Sr2Pt4AlGe3 [P-4m2], neutral Ge vacancy (5-fold site), 30-atom cell, from the pure elements / DFT (r2SCAN) / defect formation energy 1.77 eV
Ca2PdAl3 [R-3m], neutral Al vacancy, 24-atom cell, from the pure elements / DFT (PBEsol) / defect formation energy 1.57 eV
Nb3Ti5C4 [Cm, #8], neutral carbon vacancy (VC) (site 1 of 3), relative to the pure elements, supercell of 24 atoms / hybrid DFT (HSE06) (remark: doubtful: it includes the strain energy of another functional's geometry) / defect formation energy 2.95 eV
ZnRh3La2 [R-3m, #166], neutral hydrogen interstitial defect (H_i), relative to the pure elements, supercell of 24 atoms / r²SCAN+rVV10+SOC (remark: doubtful: it includes the strain energy of another functional's geometry) / defect formation energy -0.25 eV
BaAlP2O8 [P-3m1], neutral O vacancy (4-fold site), 36-atom cell, from the pure elements / DFT (PBEsol) / defect formation energy 0.56 eV
YIr6Ge3Si [P-6m2], neutral Ge vacancy, 33-atom cell, from the pure elements / SCAN+rVV10 (remark: doubtful: it includes the strain energy of another functional's geometry) / defect formation energy 3.87 eV
ZnCa3O4 [Pmn21, #31], neutral oxygen vacancy (VO) (site 2 of 3), relative to the pure elements, supercell of 32 atoms / r²SCAN+D4 / defect formation energy 5.60 eV
Pd2Y7Se2 [Imm2, #44], neutral palladium vacancy (VPd), relative to the pure elements, supercell of 33 atoms / PET-OMat-S (machine-learned potential) / defect formation energy 2.50 eV